Task: estimate the a mean-field microkinetic model on optB88-vdW//rev-vdW-DF2 (worse than guessing on published processes) result for Ir thermal ALD on Ir(111) with Ir(C2H4)2(acac) as precursor and SiH4 as co-reactant (doses: 10 Pa for 2 s then 100 Pa for 10 s, with 5 s purges, acac: acetylacetonate) (remark: this model missed its lab check; the model has no sink for the precursor's carbon, so any that stays limits growth; unlimited, CVD-like growth from an endless supply of gas, with solid Si favoured).
Answer: net Ir growth per cycle (300 °C) 0.22 atoms/nm² and net Ir growth per cycle (400 °C) 2.3 atoms/nm²